TaTiBa2O6 (Fm-3m, no. 225) by DFT (PBEsol) (remark: without LO-TO splitting) → highest phonon wavenumber at q = 0 (without LO–TO splitting) 746 cm⁻¹
andalusite (Al2SiO5), +3.6% shear strain between [100] and [001] by r2SCAN meta-GGA → m_h* (harmonic average over directions) 3.257 mₑ, strain energy per atom 3.663 meV per atom, shear stress σ_s 3.055 GPa
HgZn3MnZr (R3m, no. 160) by HSE06 hybrid DFT → density of electronic states g(E) within roughly 0.2 eV on either side of the Fermi level 0.433 states/eV per atom, spin polarisation in the vicinity of the Fermi level -22.52 %, largest atomic spin magnetic moment 4.011 μ_B
CAuClSe (Cmcm, no. 63), -1% biaxial strain in the (010) plane by r²SCAN+D3(BJ) → computed min. direct gap 2.016 eV
Sn2NiPd4Au (Amm2, no. 38) by DFT (PBEsol) → lattice parameter a 4.567 angstrom, unit-cell parameter b 5.671 angstrom, lattice parameter c 9.648 angstrom, density ρ 12.21 g/cc, avg. NN distance r_NN 2.744 angstrom
AlHg2CuTe4 (Pmn21, no. 31), -1% uniaxial strain along [100] by HSE06 hybrid DFT → photon energy at which the absorption coefficient reaches 10 μm⁻¹ 2.264 eV, reflectance (589 nm) 31.55 %, index of refraction at 589 nm 3.532, imaginary part of the refractive index at 589 nm 0.318, index of refraction at 193 nm 1.826, imaginary part of the refractive index at 193 nm 2.288
niccolite (NiAs), +3% biaxial strain in the (10-10) plane, other dimensions held by r2SCAN meta-GGA → lowest optical phonon frequency at Γ (imaginary shown as negative) 91.69 cm⁻¹
Hf3NbRu3Co (Amm2) by MACE-MPA-0 (machine-learned potential) (remark: without LO-TO splitting) → highest phonon wavenumber at q = 0 (without LO–TO splitting) 200 cm⁻¹
AlCu2Ti (P63/mmc, no. 194) by LAK → density of electronic states g(E) within roughly 0.2 eV on either side of the Fermi level 0.384 states/eV per atom
LiPt4Sc5 (P4/mmm, no. 123), -2.4% biaxial strain in the (001) plane, other dimensions held by r2SCAN meta-GGA → density of electronic states g(E) within roughly 0.2 eV on either side of the Fermi level 0.659 states/eV per atom, mean in-plane stress (negative in compression) -7.031 GPa
MnK2GeF6 (R-3, no. 148), spins parallel by DFT-LDA → net magnetization 0.50 μ_B/atom
TiMoCo4Ag2 (P-4m2) by r2SCAN meta-GGA → atomic volume 12.9 Å^3/atom
Ni3Co4Ru (Pmmm, no. 47) by MS0 → density of electronic states g(E) within roughly 0.2 eV on either side of the Fermi level 0.933 states/eV per atom, spin polarisation in the vicinity of the Fermi level -6.78 %, largest atomic spin magnetic moment 1.931 μ_B
Lu2La2SiGeO (Cmcm, no. 63) by DFT (PBEsol) → E_form -1.43 eV atom⁻¹
Ta2Pt2SSe7 (P3m1, no. 156) by HSE06+D3(BJ) → density of electronic states g(E) within roughly 0.4 eV on either side of the Fermi level 0.248 states/eV per atom
TlOsCl6 (R-3m, no. 166) by HSE06 hybrid DFT → computed bandgap 1.88 eV
BiLaKCsS4 (P2/m, no. 10) by mBEEF → computed bandgap 2.38 eV
AuAgLi2As4 (P1, no. 1) by DFT (PBEsol) → density ρ 6.567 g/cc, avg. NN distance r_NN 2.521 angstrom, lattice parameter a 5.635 angstrom, unit-cell parameter b 5.904 angstrom, lattice parameter c 5.940 angstrom, avg. 1NN shell distance (As site) 2.543 angstrom
Cd4ZnS5 (I-4m2), -2.4% biaxial strain in the (001) plane, other dimensions held by HSE06 hybrid DFT (remark: doubtful) → imaginary part of the refractive index at 589 nm 0.000
TiLa2CaP4 (P2/m, no. 10) by r2SCAN meta-GGA → E_form -1.40 eV atom⁻¹
Zr3Ge2SiN8 (R3m, no. 160) by DFT (PBEsol) → density of electronic states g(E) within roughly 0.4 eV on either side of the Fermi level 0.146 states/eV per atom
HfFe2Pd9 (P4/mmm) by HSE06 hybrid DFT → net magnetization 0.76 μ_B/atom
Zn3CoTi8 (P4/mmm, no. 123), +1.5% shear strain between [110] and [001] by BEEF-vdW → density of electronic states g(E) within roughly 0.4 eV on either side of the Fermi level 0.900 states/eV per atom, spin polarisation in the vicinity of the Fermi level -0.19 %, largest atomic spin magnetic moment 0.623 μ_B
GaB4N3P2 (R3m) by DFT (PBEsol) → E_form -0.40 eV atom⁻¹
ZnCu2In2S5 (P1) by PET-OMAD-S (machine-learned potential) → bulk elastic modulus 72 GPa
LiBaTeF (P4/nmm) by HSE06 hybrid DFT → computed bandgap 3.38 eV
ordered Ta1.5Nb0.5O5 (Cm, no. 8) by evGW0@r²SCAN → computed bandgap 3.40 eV
Mo4WCr7V2Ta2 (I-42m, no. 121) by DFT (PBEsol) → computed bandgap 0.00 eV
SnPb4STe4 (I4/mmm, no. 139) by r2SCAN meta-GGA → computed min. direct gap 0.555 eV
Rb2Cd2PBi (P4mm, no. 99) by r2SCAN meta-GGA → atomic volume 31.9 Å^3/atom
Pd4W (R-3m, no. 166) by r²SCAN+SOC → density of electronic states g(E) within roughly 0.2 eV on either side of the Fermi level 1.050 states/eV per atom
UAs2 (Pnma), +3.6% biaxial strain in the (100) plane by r²SCAN+SOC → density of electronic states g(E) within roughly 0.4 eV on either side of the Fermi level 0.850 states/eV per atom, largest atomic spin magnetic moment 1.944 μ_B, maximum absolute site-resolved orbital moment m_orb 1.230 μ_B [experiment: unstrained UAs2 (P4/nmm): ordered moment 1.6 μB (for U, 4.2 K)]